Hf3ZrN4 (Cmmm), +0.5% uniaxial strain along [001]
functional: DFT-PBE
cell length a: 6.423 angstrom
b lattice parameter: 9.099 angstrom
lattice parameter c: 3.233 angstrom
mass density: 12.00 g/cm^3
average nearest-neighbour interatomic distance: 2.259 angstrom
shortest bond length from Zr to its first coordination sphere: 2.308 angstrom

Sc3InN4 (R-3m), +0.8% uniaxial strain along [0001]
functional: DFT-PBEsol
cell length a: 3.202 angstrom
lattice parameter c: 31.34 angstrom
mass density: 5.472 g/cm^3
average nearest-neighbour interatomic distance: 2.250 angstrom
shortest bond length from Sc to its first coordination sphere: 2.230 angstrom
maximum first-shell Sc–neighbour separation r$_{max}$: 2.260 angstrom